{"formula": "tetragonal Sc₅Si₂Te", "sg": "I4/mcm, no. 140", "xc": "r2SCAN", "average Bader charge of Sc [e]": 1.27, "average Bader charge of Si [e]": -2.13, "average Bader charge of Te [e]": -1.94}
{"formula": "monoclinic C₈H₈Cl₂O₆", "sg": "P2₁/c, no. 14", "xc": "r²SCAN+rVV10", "mean Bader atomic volume of carbon [Å^3]": 8.3, "mean Bader atomic volume of hydrogen [Å^3]": 2.6, "mean Bader atomic volume of oxygen [Å^3]": 17.2, "mean Bader atomic volume of chlorine [Å^3]": 26.9}